As1 Cl3 Sr3 (No. 221) by DFT-PBEsol (remark: without LO-TO splitting) -> maximum zone-center phonon frequency (no LO-TO splitting) 179 1/cm
Si5 Sn1 (No. 36) by GFN1-xTB (tight binding) -> frequency of the lowest Γ-point optical mode (negative values denote imaginary frequencies) 34.09 1/cm
H6 Mg2 Pb1 (No. 123) by PET-OMAD-S (machine-learned potential) -> Voigt–Reuss–Hill shear modulus 16.30 GPa, Young's modulus (Voigt–Reuss–Hill average) 43.53 GPa, C11 67.74 GPa, C12 18.05 GPa, C13 40.55 GPa, C33 74.07 GPa
CaAg5 (P6/mmm) by DFT-r2SCAN -> density 7.724 g/cm^3, average nearest-neighbor distance ⟨dNN⟩ 2.867 angstrom, lattice parameter a 5.560 angstrom, lattice constant c 4.653 angstrom, average distance from the Ag site to the atoms in its nearest-neighbour shell 2.811 angstrom
Nb2 Pt3 (No. 139) by DFT-HSE06 (remark: without LO-TO splitting) -> maximum zone-center phonon frequency (no LO-TO splitting) 228 1/cm
LiS8 (P-1), at 1.5 GPa by HSE06+D3(BJ) (remark: without LO-TO splitting) -> maximum zone-center phonon frequency (no LO-TO splitting) 746 1/cm
Al1 Cu1 Se4 Si1 (No. 82) by DFT-PBEsol -> ΔHf -0.52 eV atom⁻¹
Ba4 In1 Sb4 Tl3 (No. 8) by DFT-r2SCAN -> average volume per atom 38.8 Å^3/atom